According to r2SCAN+rVV10 with HSE06 band edges, R-3c Ga2O3(01-12) on Fd-3m Ca2Ta2O7(100) has a barrier height for holes going from Ga$_2$O$_3$ to Ca$_2$Ta$_2$O$_7$ of -2.03 eV and a barrier height for electrons going from Ca$_2$Ta$_2$O$_7$ to Ga$_2$O$_3$ of -1.11 eV.

According to r2SCAN+rVV10 with HSE06 band edges, the monoclinic TaON(100)/trigonal SiO$_2$(10$\bar{1}$0) heterointerface has a barrier height for holes going from TaON to SiO$_2$ of 2.09 eV and a barrier height for electrons going from SiO$_2$ to TaON of -2.70 eV.

At the r2SCAN+rVV10 with HSE06 band edges level, the cubic SiGe(110)/orthorhombic SiS$_2$(010) heterointerface shows a barrier height for holes going from SiGe to SiS$_2$ of 2.31 eV and a barrier height for electrons going from SiS$_2$ to SiGe of -0.560 eV.

At the r2SCAN+rVV10 with HSE06 band edges level, the orthorhombic Sr$_2$Si(100)/cubic Ge(111) heterointerface shows a barrier height for holes going from Sr$_2$Si to Ge of -0.398 eV and a barrier height for electrons going from Ge to Sr$_2$Si of -0.277 eV.

At the r2SCAN+rVV10 with HSE06 band edges level, the monoclinic Ba$_2$Bi$_2$O$_5$(100)/trigonal HfS$_2$(0001) heterointerface shows a barrier height for holes going from Ba$_2$Bi$_2$O$_5$ to HfS$_2$ of -0.683 eV and a barrier height for electrons going from HfS$_2$ to Ba$_2$Bi$_2$O$_5$ of 0.200 eV.

According to r2SCAN+rVV10 with HSE06 band edges, P63mc InN(11-20) on Ibam Ba2ZnAs2(110) has a barrier height for holes going from InN to Ba$_2$ZnAs$_2$ of -1.12 eV and a barrier height for electrons going from Ba$_2$ZnAs$_2$ to InN of -1.55 eV.

According to r2SCAN+rVV10 with HSE06 band edges, R-3m TlErS2(0001) on R-3m NaErS2(0001) (remark: 4f levels left out) has a barrier height for holes going from TlErS$_2$ to NaErS$_2$ of 1.19 eV and a barrier height for electrons going from NaErS$_2$ to TlErS$_2$ of -0.141 eV.

At the r2SCAN+rVV10 with HSE06 band edges level, the cubic PbTe(110)/monoclinic MgWO$_4$(010) heterointerface, fit 2 shows a barrier height for holes going from PbTe to MgWO$_4$ of 3.18 eV and a barrier height for electrons going from MgWO$_4$ to PbTe of -1.25 eV.